Simulation summary

Formula, Case, Method, Remark, ¹⁷O quadrupole coupling constant (C_Q) [MHz]
low-density amorphous InGaZnO4 (4.75 g/cm³), "O atom (bonded to 1 In and 2 Ga; 2.98 Å from the defect) at an O vacancy holding two H (charge 0; as two H on metals; the missing O was bonded to 1 In, 1 Ga and 1 Zn; nearest metals Ga at 2.0 Å, Zn at 2.2 Å, In at 2.2 Å, Ga at 3.0 Å and Zn at 3.7 Å)", LAK on r²SCAN geometries, such values missed their lab check; a learned potential made the glass, 4.60